DFT results

| Crystal | Symmetry | System | Functional | Remark | Result | experiment |
|---|---|---|---|---|---|---|
| C₁₂H₁₄N₂O₂Se₄ | P2₁/c | - | TM | - | calculated lowest direct bandgap 1.209 eV | - |
| AlInS₂Se | Cmc2₁ | (010) biaxial strain, ε = +3% | rev-vdW-DF2 | - | calculated lowest direct bandgap 1.140 eV | - |
| Cu₄P₃Te₄ | P-1 | - | DFT-HSE06 | - | calculated lowest direct bandgap 1.365 eV | - |
| Al₆Pb₄O₁₂Te | I-43m | - | DFT-HSE06 | - | calculated lowest direct bandgap 3.252 eV; direction-averaged hole mass mh (harmonic mean) 2.042 m_0 | - |
| AgNCO | R3m | - | GW (G₀W₀@r2SCAN) | - | calculated lowest direct bandgap 3.945 eV | - |
| BaH₄O₂Br₂ | C2/m | in the SrH₄O₂Br₂ lattice | DD-RSH-CAM | - | calculated lowest direct bandgap 8.425 eV | - |
| LuBaTe₂F | P4/mmm | - | DD-PBE0 | - | calculated lowest direct bandgap 1.589 eV | - |
| YS₂ | P2₁/c | - | r2SCANh | - | calculated lowest direct bandgap 2.056 eV | - |
| ordered BeZnS₀.₅Te₁.₅ | Pmm2 | at p = 1.5 GPa | DFT-HSE06 | - | calculated lowest direct bandgap 2.354 eV; median of the optical transition energies 6.216 eV | - |
| ordered InP₀.₈₇₅Sb₀.₁₂₅ | P-4m2 | - | HISS+SOC | - | calculated lowest direct bandgap 1.348 eV; direction-averaged hole mass mh (harmonic mean) 0.200 m_0 | - |
| ordered Mg₀.₂₅Cd₀.₅Zn₀.₂₅Se | P-42m | - | DFT-PBEsol | - | calculated lowest direct bandgap 1.073 eV | - |
| GaSbO₄ | C2/m | +1.5% [010]/[001] shear strain | GW (G₀W₀@r2SCAN) | - | calculated lowest direct bandgap 3.922 eV | - |
| ordered Hg₀.₂₅Zn₀.₇₅Se₀.₇₅Te₀.₂₅ | R3m | - | mBEEF | - | calculated lowest direct bandgap 0.663 eV | - |
| PdK₂F₃Br | Amm2 | - | WC | - | calculated lowest direct bandgap 0.888 eV | - |
| Mg8TiSi3O16 | Pm | - | evGW0@r2SCAN | - | calculated lowest direct bandgap 8.354 eV | - |
| Hf4ZrTiS2Se10 | P1 | +3% biaxial strain in the (001) plane, other dimensions held | HSE06+D3(BJ) | - | calculated lowest direct bandgap 1.209 eV | - |
| Zr₃PtS₆Se₂ | R-3m | - | r2SCAN50 | - | calculated lowest direct bandgap 3.451 eV | - |
| MgCdHg2Se4 | R3m | - | mBJ | - | calculated lowest direct bandgap 0.821 eV | - |
| TiS₃ | P2₁/m | +3% [010]/[001] shear strain | r2SCAN50 | - | calculated lowest direct bandgap 3.553 eV | unstrained TiS3 (P21/m): band gap 1.3 eV |
| NiPtTi₂Si₂ | R3m | +2.4% [11-20] uniaxial strain, lateral dimensions fixed | WC | - | calculated lowest direct bandgap 1.198 eV | - |
| Sb2Se2Te | R-3m | -2% uniaxial strain along [0001] | HSE06+D3 | - | calculated lowest direct bandgap 0.757 eV; strain energy 1.060 meV per atom; uniaxial stress (tension positive) -0.561 GPa | - |
| BI₃ | P6₃/m | at p = 4 GPa | HSE06+D3 | - | calculated lowest direct bandgap 3.112 eV; direction-averaged hole mass mh (harmonic mean) 0.624 m_0 | - |
| Cl | Cmce | - | HSE06+D3 | - | calculated lowest direct bandgap 4.410 eV; relative energy E_rel (reference: I-43m structure) -65.74 meV per atom | - |
| NaVBr6 | F-43m | - | evGW@r2SCAN | - | calculated lowest direct bandgap 2.722 eV; median of the optical transition energies 5.026 eV | - |
| HgInPS | R3m | on the lattice of HgInPSe | DFT-r2SCAN | - | calculated lowest direct bandgap 0.243 eV | - |
| Cu₂BaO₂ | I4₁/amd | ε_[001] = +1%, uniaxial | B3PW91 | - | calculated lowest direct bandgap 3.150 eV | - |
| Ga₂Mg₂S₅ | P-3m1 | biaxially strained by +2% in the (0001) plane, cell otherwise fixed | r2SCAN+D3(BJ) | - | calculated lowest direct bandgap 1.638 eV | - |
| AlRhRuTi | F-43m | - | HSE12s | - | calculated lowest direct bandgap 0.549 eV | - |
| ordered Hf₀.₇₅Ti₀.₂₅S₂ | R-3m | - | HSE06+D3(BJ) | - | calculated lowest direct bandgap 1.298 eV | - |
| In3GaAl2Sb5P | Cm | on the lattice of In3GaAl2As5P | DFT-HSE06 | - | calculated lowest direct bandgap 1.496 eV; median of the optical transition energies 4.524 eV | - |
| Yb₂H₃Br | P-3m1 | in the Eu₂H₃Br lattice | DFT-HSE06 | 4f levels left out | calculated lowest direct bandgap 2.871 eV | - |
| Lu3AlO6 | Cmc21 | - | DFT-HSE06 | - | calculated lowest direct bandgap 5.816 eV | - |